At the r2SCAN level, La2Rh2Zn15 [R-3m] shows an E_form of -0.36 eV per atom. According to r2SCAN, Ba2Y2Zn8O13 [Cm] has an E_form of -2.24 eV per atom. At the r2SCAN level, Zn2Pt2YSr [P-3m1] shows an E_form of -0.89 eV per atom. At the r2SCAN+rVV10 level, PtLa2S [R-3m] shows an E_form of -1.75 eV per atom.